Calculated properties

At the r²SCAN level, Mg2Cr5C3 (Pm, monoclinic) shows an atomic volume of 12.3 A^3/atom.
According to r²SCAN, lithium peroxide (Li2O2) (C2/m, monoclinic) has a crystal density of 2.17 g cm⁻³ and an energy of cohesion of 3.71 eV per atom. When Li2O2 (P63/mmc) is measured, the density is 2.26 g/cm³.
According to r²SCAN, YMn2Ga2 (I4/mmm, tetragonal) has a highest magnetic moment on any atom of 3.74 μB, a Js of 0.00 T, a modulus of the electron spin polarization P(EF) of 0.00 % and an energy gain of the FM state over the most stable alternative spin configuration of -153 meV per magnetic atom.
According to r2SCAN+rVV10, Nb2VSe8S (P21/m, monoclinic) has an atomic volume of 21.1 A^3/atom.
At the HSE level, Rb6Cu2Pd7S12 (P2/m, monoclinic) shows a calculated energy band gap of 1.61 eV.
According to r²SCAN, Ca2Y2O5 (R-3m, rhombohedral) has a formation energy of -3.52 eV per atom.
At the r²SCAN level, ZnGa2TiO6 (Cm, monoclinic) shows a net spin moment of 0.00 μB per atom.
At the r2SCAN+U level, CaYNiFeO6 (Pc, monoclinic) shows a K0 of 173 GPa.
According to r²SCAN, cotunnite-type zirconium oxide has a K0 of 240 GPa. In experiments on ZrO2 (Pnma), the bulk modulus is 316 GPa (OII).
According to r2SCANh, Ti2P4TeSe11 (P1, triclinic) has a formation energy of -0.52 eV per atom.
According to r2SCAN+U, CoNbF6 (Cmmm) (remark: the magnetic order is undecided) has a highest magnetic moment on any atom of 2.60 μB, a Js of 0.33 T and an energy gain of the FM state over the most stable alternative spin configuration of 0.0 meV per magnetic atom.
According to r²SCAN, AcBiThO6 (Imm2, orthorhombic) has a net spin moment of 0.00 μB per atom.
According to r²SCAN, the Nb2MnFe3(20-21) surface (P63/mmc, hexagonal) has a surface energy per unit area of 2.58 J m⁻².
According to r²SCAN, Ti2CuSn (I4/mmm, tetragonal) has a crystal density of 6.94 g cm⁻³, an energy relative to the most stable decomposition products of 20 meV per atom, an energy of cohesion of 4.43 eV per atom and a Fermi-level density of states of 0.28 per eV per atom.
At the PBEsol+DMFT at 600 K with a fixed double counting, paramagnetic level, TiNbSe2 (P63/mmc) (double counting: fixed, bands: pbesol, kelvin: 600) shows a paramagnetic DMFT band gap of 0.0 eV, a DMFT mass enhancement 1/Z of 1.23, a γ_DMFT per f.u. of 7.1 mJ/(mol K²), a largest long-time local moment (z component, paramagnetic DMFT) of 0.23 μB and a maximum root-mean-square z component of the instantaneous local moment in DMFT of 1.73 μB.
At the r²SCAN level, the Mn2Co4SiAs(110) surface (I41/amd, tetragonal) shows a surface energy per unit area of 2.00 J m⁻².
According to r²SCAN, NbCr2GaC2 (P63/mmc) has a rigidity modulus of 112 GPa and an E-modulus of 278 GPa.
According to r²SCAN, Co13Ni10B6 (Fm-3m, cubic) has a net spin moment of 0.80 μB per atom.
At the r²SCAN level, CrFeNi2 (I4/mmm) (remark: the magnetic order is undecided) shows a highest magnetic moment on any atom of 3.01 μB, a Js of 0.00 T, a modulus of the electron spin polarization P(EF) of 0.00 % and an energy gain of the FM state over the most stable alternative spin configuration of -245 meV per magnetic atom.
According to r²SCAN, Ga6B (R-3m) has a crystal density of 6.34 g cm⁻³, an energy relative to the most stable decomposition products of 192 meV per atom, an energy of cohesion of 3.13 eV per atom and a Fermi-level density of states of 0.31 per eV per atom.
At the r²SCAN level, Ni2Pd3 (P-3m1, trigonal) shows a crystal density of 10.73 g cm⁻³, an energy relative to the most stable decomposition products of 70 meV per atom, an energy of cohesion of 4.27 eV per atom and a Fermi-level density of states of 0.92 per eV per atom.
At the r2SCAN+U level, Cu3V2O6 (C2/m) shows a crystal density of 5.54 g cm⁻³ and a Fermi-level density of states of 0.252 per eV per atom.
At the r²SCAN level, Y2BeO4 (I4/mmm, tetragonal) shows a calculated energy band gap of 2.68 eV.
According to r²SCAN, MgW2MoN6 (R3m, rhombohedral) has a calculated energy band gap of 1.24 eV.
According to r²SCAN, the (10-11) surface of Li3Pm2TlSn (R3m) has a surface energy per unit area of 0.91 J m⁻².
At the r2SCAN+U level, NiAlTaO6 (P-31c, trigonal) shows a net spin moment of 0.00 μB per atom.
At the r2SCAN+U level, MgCoB2O5 (P-1) shows a highest magnetic moment on any atom of 2.58 μB, a Js of 0.00 T and an energy gain of the FM state over the most stable alternative spin configuration of -1.1 meV per magnetic atom.
At the r2SCAN+rVV10 level, GaSi2Sb (Pm, monoclinic) shows a net spin moment of 0.00 μB per atom.
According to r2SCAN+rVV10, Sc3AsSe6 (P-1, triclinic) has an atomic volume of 24.5 A^3/atom.
According to PBEsol+DMFT at 600 K with a fixed double counting, HfTiN (Cmmm, orthorhombic) has a relative DMFT spectral weight of the magnetic ions at the poorer gap edge (taken as 0 for no gap or a gap set by a wide band) of 0.00 %.
At the r²SCAN level, Co4Sn5 (C2/m) shows a formation energy of 0.06 eV per atom.
According to r²SCAN, Ni2Au (P-3, trigonal) has an atomic volume of 13.1 A^3/atom.